Computed values

Cs₄Os₂OCl₁₀ (Pbca, orthorhombic) by r2SCAN+rVV10 => mean electron effective mass 28.00 m_e
Fr₂PtPo₂ (Immm, orthorhombic) by r2SCAN+rVV10 => formation energy -0.74 eV/atom